Task: estimate the DFT-r2SCAN result for the (001) surface of Zn12As7Te2 (C2/m).
Answer: work function φ 4.82 eV

Task: estimate the DFT-HSE06 result for Li₄CdGe₂TeSe₆ (#5).
Answer: calculated band gap 2.62 eV

Task: estimate the DFT-r2SCAN result for HfMnSi (#62).
Answer: magnetic moment 0.00 μ_B/atom

Q: What does PET-MAD, on structures that it relaxed and DFT didn't give for HfNbO₄(211̄) surface (#14) (remark: on (21−1), N next to Hf, H to O)?
A: The dissociation barrier of adsorbed NH₃ (MLIP, on MLIP-relaxed structures) is 0.52 eV, the transition-state energy ETS for dissociative adsorption of NH₃ (ML force field for both relaxation and energies) is -0.79 eV and the dissociative adsorption energy of NH₃ with fragments on neighboring sites, relaxed and evaluated with a machine-learned potential is -0.90 eV.

Q: What does DFT-r2SCAN give for Sc₅Pt₂In₄(010) surface (#55)?
A: The surface formation energy is 1.39 J/m2.

Task: estimate the r2SCAN+rVV10 result for Sr₄Bi₆Se₁₃ (#11).
Answer: compression modulus 48 GPa

Task: estimate the r2SCAN+rVV10 result for Cs₂Ta(O₂)F₅ (#1).
Answer: stabilisation energy of the self-trapped hole relative to the delocalised hole 1.44 eV and hole polaron level above the VBM 3.08 eV

Q: What does DFT-PBEsol give for Pt₃Rh₆Se₁₆ (#10) (compare: mixture)?
A: The PBEsol equilibrium volume is 19.62 Å3/atom and the PBEsol formation energy is -0.398 eV/atom.

Task: estimate the DFT-r2SCAN result for Ga₁₆Al₁₅Si₂As₃₁ (#1).
Answer: compression modulus 74 GPa

Q: What does r2SCAN+rVV10 give for Ba5BeB2N6 (P4/mmm)?
A: The calculated density is 4.87 g/cm3, the energy above the convex hull of competing phases is 21 meV per atom and the energy of cohesion is 5.16 eV/atom.

Task: estimate the DFT-HSE06 result for Sr₂(AsO₄)Cl (#64).
Answer: HSE06 Fermi surface complexity factor for electrons 1, HSE06 electron effective mass along the lightest direction 0.44 m_e, largest principal electron effective mass (HSE06) 0.46 m_e, minimum vertical separation between the two lowest conduction bands near the CBM (HSE06) 1.4 eV, assured Fermi surface complexity factor for electrons from HSE06 1 and assured electron density-of-states effective mass (HSE06) 0.44 m_e

Q: What does r2SCANh give for Ba₂SrAs₂ (#14)?
A: The magnetic moment is 0.00 μ_B/atom.

Q: What does r2SCAN+rVV10 give for BaCuAu (#194)?
A: The compression modulus is 53 GPa.

Task: estimate the DFT-r2SCAN result for NbCo6Sn3 (P63/m).
Answer: calculated density 8.39 g/cm3, energy above the convex hull of competing phases 250 meV per atom, energy of cohesion 4.30 eV/atom and DOS(EF) 0.57 per eV per atom

Task: estimate the r2SCAN+rVV10 result for a neutral Al vacancy in AlTe (C2/m).
Answer: ΔM_tot per vacancy 0.00 μ_B

Q: What does DFT-r2SCAN give for the (110) surface of NdGaN2 (I-42d)?
A: The surface formation energy is 1.15 J/m2.